First-principles data

| Compound | Space group | Case | Theory | Remark | Result |
|---|---|---|---|---|---|
| Si2Cl6 adsorbed on Si(100)-(2×1), with one OH and one H on each dimer, and every OH on the same side of the row | - | coverage 0.85 per nm², intact | r2SCAN+rVV10 | - | net Bader charge on the adsorbate -0.02 e; vacuum level shift on adsorption 0.27 eV |
| (101) surface of α-cristobalite SiO2 with 4.9 Q³ silanols per nm² | - | reaction O-SiH2(NEt2)* + H → O-SiH2(NEtCHMe)* + H2 (hydrogen abstraction by a radical; following O-H* + SiH2(NEt2)2 → O-SiH2(NEt2)* + HNEt2; the grafted Si is bonded to one O of the surface), calculated in a cell of 1.63 square nanometers | HSE06-D3(BJ)//r2SCAN+rVV10 | - | calculated gap of the thin slab with its surface states (before the step) 6.03 eV; highest occupied level of the slab (before the step, relative to vacuum) -6.90 eV; lowest unoccupied level of the slab (before the step, relative to vacuum) -0.88 eV; calculated gap of the thin slab with its surface states (at the transition state) 3.09 eV; calculated gap of the thin slab with its surface states (after the step, with any gaseous product gone) 3.10 eV; highest occupied level of the slab (after the step, with any gaseous product gone, relative to vacuum) -4.32 eV |
| tricarbonyl(2,3-dimethylbutadiene)ruthenium adsorbed on bare W(110) | - | coverage 0.88 per nm², reacted: split into RuC8H10O2 (on W) and CO (on W), 1 Ru-C bond opened | vdW-DF2 | the same calculation in r2SCAN+rVV10 missed its lab check; other products may be lower | reactive adsorption energy from the gas (negative if exothermic) -3.11 eV |
| gaseous Ti(C5Me5)(OH)3 | - | - | PBE0-D3(BJ) | - | dipole moment 2.87 D; HOMO energy -6.44 eV; calculated HOMO-LUMO gap 5.85 eV; zero-point energy 689.6 kJ/mol; standard entropy at 298 K 568 J/(mol K); harmonic wavenumber of the strongest infrared band 541 cm-1 |
| amorphous mixed oxide of indium, gallium and zinc in the atomic proportions 1:1:4 | - | O atom (bonded to 4 Zn; 3.23 Å from the defect) at interstitial H (charge -1; as H on metal; nearest metals Zn at 1.7 Å, In at 2.0 Å, Zn at 2.4 Å, Zn at 3.1 Å and Ga at 3.3 Å) | LAK on r2SCAN geometries | such values missed their lab check; a learned potential made the glass; usually not the lowest form at this charge | quadrupole coupling C_Q of ¹⁷O 1.84 MHz |
| hydrogen interstitial (H_i) in amorphous In-Zn oxide with In:Zn = 1:2 | - | 156-atom cell, configuration 2 | r2SCAN + transition-state theory | a learned potential made the glass; the activation energy is too high, to judge by measurements; corrected for the glass's own relaxation | activation energy of the defect's diffusivity (charge +1, 100 to 400 °C) 1.37 eV; log10 of the diffusivity's Arrhenius prefactor in cm²/s (charge +1, 100 to 400 °C) -1.3 |
| borophosphosilicate glass with three B and two P to 14 Si (modelled as Si28B6P4O75) | - | one H2O molecule, at one cell's lowest site, centred 1.99 Å from the nearest atom of the undisturbed glass, closest contact H to O 1.54 Å | r2SCAN on r2SCAN+rVV10 geometries | not checked against measurements; the glass is a bond-switching model | solution energy (from the free gas, negative if bound) -0.84 eV |
| reaction of the HF2⁻ anion with Si(OH)3–OSi(OH)3 (model compound for SiO2) that cleaves the Si–O linkage in water | - | 1 M etchant, 2 more waters treated explicitly, associative channel | ωB97M-V/SMD//B3LYP-D4 | this method missed its lab check | Gibbs energy barrier at 25 °C (largest rise from the reactants or any minimum reached first) 42.7 kJ/mol; log10 of the Eyring rate per bond in s⁻¹ (25 °C, 1 mol/L of etchant) 5.3; log10 of the second-order Eyring rate constant per bond in L mol⁻¹ s⁻¹ (25 °C, dilute limit) 7.1 |
| (111) face of TiN with a complete NH adlayer in the bulk-continuation nitrogen sites | - | reaction N-H* + RuO4 → N* and (RuO4·H)*, cell footprint 0.93 nm² | RPBE//r2SCAN+rVV10 | not checked against measurements | reaction energy (from the separated reactants to the adsorbed products) -1.63 eV |
| H2S on fluorinated α-Al2O3(0001) (5.1 terminal and 5.1 bridging F per nm²) | - | coverage 0.73 × 10¹⁴ cm⁻², molecular state | RPBE-D3//r2SCAN+rVV10 | not checked against measurements | adsorption energy (negative if bound) -0.53 eV |
| the gas-phase dissociative ionization e⁻ + InCl2(NMe3) → InCl(NMe3) + Cl⁺ + 2 e⁻ | - | - | B2GP-PLYP-D3(BJ)//ωB97X-D3(BJ) | not checked against measurements | thermochemical threshold energy at 0 K 15.19 eV |
| monoclinic HfO2, space group P21/c | - | lattice-matched to the polar phase's (001) plane under -1% biaxial strain, in its own preferred orientation by energy | r2SCAN+rVV10 | - | mean Bader charge of Hf 2.72 e; mean Bader charge of O -1.36 e |
| amorphous mixed oxide of indium, gallium and zinc in the atomic proportions 1:4:1 | - | O atom (of a hydroxyl; neighbours Ga at 1.92 Å (which has 5 O), Ga at 2.04 Å (5 O), In at 2.55 Å (6 O); H at 0.991 Å; 0.99 Å from the defect) at interstitial H (charge -1; as a hydroxyl; nearest metals Ga at 2.4 Å, Ga at 2.5 Å, In at 2.6 Å, Ga at 2.7 Å and In at 2.9 Å) | r2SCAN ΔSCF | a learned potential made the glass; metals trap two of the electrons, and in HSE06 such forms are almost never as stable as charge +1; includes a lasting rearrangement of the glass; without the cell's charged background, about 0.2 eV higher per unit of positive charge | core-level O 1s binding-energy shift (relative to its element's mean in the defect-free film) 1.37 eV |
| amorphous mixed oxide of indium, gallium and zinc in the atomic proportions 1:1:2 | - | Zn atom (bonded to 4 O; 3.16 Å from the defect) at an O vacancy (charge +2; the missing O was bonded to 1 Ga and 2 Zn; nearest metals Zn at 1.9 Å, Zn at 2.1 Å, Ga at 2.6 Å, Ga at 3.1 Å and Zn at 3.2 Å) | r²SCAN | such values missed their lab check; a learned potential made the glass | quadrupole coupling C_Q of ⁶⁷Zn -26.2 MHz; field-gradient asymmetry η 0.29 |
| HCl-induced indium–oxygen bond cleavage in [In(OH)3–OSi(OH)3]⁻ (a molecular model of indium silicate) in aqueous medium | - | explicit solvation by 3 extra waters, 1 molar etchant in preassociated form, bond from metal to entering group formed first | r2SCAN-D4/SMD//B3LYP-D4 | this method missed its lab check; includes the metal's uptake of water; the metal may hold too few waters; forms with a further bridge, which can be much lower, were left out | Gibbs energy of the product complex relative to the separated reactants (25 °C) -65.7 kJ/mol |
| moly disilicide (MoSi2) | I4/mmm, tetragonal | interstitial boron (B_i) | r²SCAN | not checked against measurements; may not be converged with the cell's size | formation energy relative to that of B's most stable site (extreme Mo-rich limit, where a native defect costs no energy) 2.05 eV; formation energy relative to that of B's most stable site (extreme Si-rich limit, where a native defect costs no energy) 0.00 eV; formation energy relative to that of B's most stable site (chemical potentials midway between their two extremes) 0.57 eV |
| (20-21)[1-210] symmetric tilt grain boundary of hcp Os | - | - | r2SCAN + Landauer transport | this method missed its lab check; may not be converged | specific resistance 0.775 fΩ m²; mean electron reflection probability 48.5 %; Landauer conductance per area 0.6262 ×10¹⁵ S/m² |
| bare RuAl (110) substrate | - | N atom (bonded to O and Co, and to 2 Ru and Al of the surface) of intact adsorbed Co(CO)3(NO), θ = 1.00 nm⁻² | r2SCAN ΔSCF on r2SCAN+rVV10 geometries | not checked against measurements; at best metastable, as a reacted form is lower | core-level N 1s binding-energy shift (relative to N bonded to O and Co in gaseous Co(CO)3(NO), after adding the adsorbate-free surface's work function) -4.30 eV; initial-state part of the N 1s shift (relative to N bonded to O and Co in gaseous Co(CO)3(NO), after adding the adsorbate-free surface's work function) -1.16 eV; final-state (screening) part of the N 1s shift (relative to N bonded to O and Co in gaseous Co(CO)3(NO), after adding the adsorbate-free surface's work function) -3.14 eV |
| low-density a-InGaZnO4 model with ρ = 5.24 g·cm⁻³ | - | O atom (bonded to 1 In and 2 Ga; 2.79 Å from the defect) at an O vacancy (charge +2; the missing O was bonded to 2 Ga and 1 Zn; nearest metals Zn at 2.8 Å, Ga at 3.0 Å, Ga at 3.1 Å, Ga at 3.1 Å and Zn at 3.1 Å) | r²SCAN | not checked against measurements; a learned potential made the glass; includes a lasting rearrangement of the glass; without the cell's charged background, about 0.2 eV higher per unit of positive charge; with the core hole its sign may differ | initial-state O 1s binding-energy shift (relative to its element's mean in the defect-free film) 0.35 eV; initial-state O 1s binding-energy shift (relative to the same atom without the defect) -0.19 eV |
| polar Pca2₁ Hf0.5Zr0.5O2 containing Gd on 6.25% of cation sites together with compensating O-site vacancies on 1.56% of O sites | - | (111) film, 0% biaxial strain, Hf15Zr15Gd2O63 SQS cell, single domain, axis 1 = long axis, axis 3 ∥ P (fluorite reference) | r2SCAN+rVV10 | not checked against measurements | elastic constant C11 372 GPa; elastic constant C22 381 GPa; elastic constant C33 375 GPa; elastic constant C23 125 GPa; elastic constant C13 115 GPa; elastic constant C12 148 GPa |
| 2H-molybdenum(IV) selenide | - | zinc substituting for molybdenum (ZnMo), at the chemical-potential limit giving the lowest formation energy, Δμ(Zn) = -1.66 eV, Δμ(Mo) = -2.27 eV (elemental references) | r2SCAN+rVV10 with HSE06 band edges | not checked against measurements | formation energy with Fermi level at valence band top (charge +2) 4.40 eV; formation energy with Fermi level at valence band top (charge +1) 3.86 eV; formation energy with Fermi level at valence band top (charge 0) 3.99 eV; formation energy with Fermi level at valence band top (charge -1) 4.15 eV; formation energy with Fermi level at valence band top (charge -2) 5.21 eV; formation energy with Fermi level in mid gap 3.46 eV |
| otherwise unpassivated Si(001)-(2×1) with Ge in the topmost layer | - | reaction SnH2* → Sn* + H2(g) (elimination from an adsorbed fragment; the group's H leaves with one of its own H atoms) bridging the two atoms of one dimer (Ge and Ge), cell cross-section 2.36 nm² parallel to the surface | r2SCAN+rVV10 | not checked against measurements; the surface rearranged as it relaxed | reaction energy (to the separated products) -0.06 eV; reaction energy (to the adsorbed products, before desorption) -0.14 eV; desorption energy of the gaseous product 0.08 eV |
| the reaction SiICH2CHCH2* → CH2CHCH2* + SiI* on Co/Si-terminated CoSi(100) | - | - | RPBE//rev-vdW-DF2 | - | activation barrier from the adsorbed reactant 1.01 eV |
| H-covered Si(001)-2×1, with one C atom just under the site | - | reaction Ge2H6(g) + H* → GeH3* + GeH4(g) (exchange with a surface group; the molecule's Ge atom gives one of its own H atoms to the leaving group, and takes the surface's) at a surface Si atom, 2.36 nm² cell | ωB97M-V//r2SCAN+rVV10 | not checked against measurements | adsorption energy before reaction (negative if bound) -0.48 eV; reaction energy (from the separated reactants to the separated products) -0.14 eV; reaction energy (from the separated reactants to the adsorbed products, before desorption) -0.35 eV; desorption energy of the gaseous product 0.21 eV |